CdPbF6 [R-3]; PBEsol (remark: without LO-TO splitting); top optical phonon: 521 cm-1
Sr2Ni2OSe2F2 [I4/mmm], under 12 GPa; PBEsol (remark: without LO-TO splitting); top optical phonon: 525 cm-1
WSeTe [C2/m]; rVV10 (remark: without LO-TO splitting); top optical phonon: 276 cm-1
BaPt3 [R-3m], -4.5% [11-20] uniaxial strain, lateral dimensions fixed; HSE06 (remark: without LO-TO splitting); top optical phonon: 207 cm-1
HfZrRu2Sb2 [P-4m2], +1.2% uniaxial strain along [110]; MACE-MPA-0 (machine-learned potential) (remark: without LO-TO splitting); top optical phonon: 214 cm-1
HgZnS2 [Pna21], (001) biaxial strain, ε = +1%; Stillinger-Weber (force field) (remark: without LO-TO splitting); top optical phonon: 440 cm-1
Na3Ba2CaP2Sb [Amm2]; r²SCAN+D4 (remark: without LO-TO splitting); top optical phonon: 224 cm-1
ZnCd4S4Te [I-4]; PBEsol (remark: without LO-TO splitting); top optical phonon: 295 cm-1
BaZn2GeAl [I4mm]; r2SCAN (remark: without LO-TO splitting); top optical phonon: 268 cm-1
CaHe2TiF6 [Fm-3m]; LDA (remark: without LO-TO splitting); top optical phonon: 670 cm-1
Ti3Zn [P63/mmc]; r2SCAN (remark: without LO-TO splitting); top optical phonon: 289 cm-1
NbSn3S8 [P-3m1]; LDA (remark: without LO-TO splitting); top optical phonon: 339 cm-1
CdHgSe2 [P4/mmm]; PBEsol (remark: without LO-TO splitting); top optical phonon: 165 cm-1
AlB2N3 [I-4m2], (001) biaxial strain, ε = +1%; PBEsol (remark: without LO-TO splitting); top optical phonon: 1089 cm-1
Sr3VO4 [P2/c]; r2SCAN (remark: without LO-TO splitting); top optical phonon: 484 cm-1
ZrV5N6 [P-3m1]; PBEsol (remark: without LO-TO splitting); top optical phonon: 617 cm-1
Sr2AlO3H [I4mm]; r2SCAN (remark: without LO-TO splitting); top optical phonon: 949 cm-1
Ga2AlPAs2 [I-4m2]; r2SCAN (remark: without LO-TO splitting); top optical phonon: 396 cm-1
TaNbAs2 [Imm2]; PBEsol (remark: without LO-TO splitting); top optical phonon: 276 cm-1
Ga3Al3As2Sb4 [P3m1]; PET-MAD-S 1.6 (machine-learned potential) (remark: without LO-TO splitting); top optical phonon: 356 cm-1
Sc2PBi [P63/mmc]; r2SCAN (remark: without LO-TO splitting); top optical phonon: 299 cm-1
cubic tantalum carbide, ε_biax = -1.5% in the (110) plane, all other strains zero; PET-OMat-S (machine-learned potential) (remark: without LO-TO splitting); top optical phonon: 566 cm-1
InGaS2 [P21/m], ε_biax = +2.4% in the (010) plane, all other strains zero; HSE06 (remark: without LO-TO splitting); top optical phonon: 424 cm-1
Nb2Pd [Fmmm], +0.5% biaxial strain in the (100) plane; PET-MAD-S 1.6 (machine-learned potential) (remark: without LO-TO splitting); top optical phonon: 216 cm-1